InPdCa2 in P4/mmm, In-site Pb, 1 of 8 replaced / r2SCAN+SOC / N(E) within ~0.4 eV of E_F: 0.473 states/eV per atom
AgC2N2H4S in P-1, Zn substituting for Ag, 1 in 6 / GGA-PBEsol / net spin magnetization integrated over the cell: 1 μ_B / largest local magnetic moment (spin contribution): 0.079 μ_B
B2 IrSc, neutral Sc antisite on the Ir site, 32-atom supercell / GGA-PBEsol (remark: doubtful) / net spin magnetization integrated over the cell: 0.404 μ_B / largest local magnetic moment (spin contribution): 0.092 μ_B
CrBr2 in P42/mnm, (001) face, t_film = 7.5 Å / PBEsol+U / conduction band minimum below the vacuum level: 5.43 eV
Ti6CSb2 in Fm-3m, (101) surface, 14.3 Å film / HISS / work function: 4.16 eV
Ag2CrGaF8 in Cmmm, neutral F vacancy (next to 1 Cr), 24-atom cell / r2SCAN+rVV10 / calculated maximum bandgap in the neighbourhood of the Fermi energy: 0.533 eV / calculated energy gap between occupied and unoccupied states: 0.381 eV
Al5As3Sb2 in Cm, (010) face, t_film = 4.2 Å / GGA-PBEsol / conduction band minimum below the vacuum level: 3.81 eV
FePt2Ni5 in Cmmm, neutral Fe vacancy, 32-atom cell / GGA-PBEsol / N(E) within ~0.4 eV of E_F: 1.335 states/eV per atom / degree of spin polarisation around E_F: -42.54 % / net spin magnetization integrated over the cell: 24.21 μ_B / largest local magnetic moment (spin contribution): 2.936 μ_B